DFT results

Ti₃WGeSi₇ (space group P2), neutral Si vacancy (site 6 of 7), 36-atom cell, from the pure elements; r2SCAN+SOC (remark: doubtful: it includes the strain energy of another functional's geometry); formation energy 2.11 eV
HfTi₂Ru₄Al (space group Pmmm); r2SCAN meta-GGA; transverse elastic wave velocity in the polycrystal 3.318 km s⁻¹; θ_D^el 449.1 K
BaPt₂Zn₂(100) surface (space group I4/mmm), 8.6 Å film; DFT (PBEsol); γ_surf 1.02 J/m2
CuNiO₂(100) surface (space group C2/m), 12.1 Å film; DFT-LDA; net magnetic moment μ 0.26 μB/atom